{"formula": "YRuSi₂ (yttrium ruthenium silicide)", "sg": "P2₁/m", "xc": "DFT-r2SCAN", "interband ε2 (3 eV)": 14, "interband ε2 (5 eV)": 9.6}
{"formula": "Ag3Hf3S8", "sg": "R-3m", "xc": "DFT-r2SCAN", "mean Bader charge (Ag) [e]": 0.54, "mean Bader charge (Hf) [e]": 2.26, "mean Bader charge (S) [e]": -1.05}
{"formula": "C6H8CuN10O2", "sg": "P21/c", "xc": "r2SCAN+rVV10 shifted to the HSE06 gap", "refractive index at 589 nm (at 16° from c)": 1.68, "refractive index at 589 nm (along b)": 1.70, "refractive index at 589 nm (at 49° from a)": 1.82}
{"formula": "CuReCl₆ (copper rhenium chloride)", "sg": "C2/m", "xc": "r2SCAN+rVV10", "states at the Fermi level per eV per atom of its element (Cu 3d)": 0.61, "states at the Fermi level per eV per atom of its element (Re 5d)": 0.33, "states at the Fermi level per eV per atom of its element (Cl 3p)": 0.13}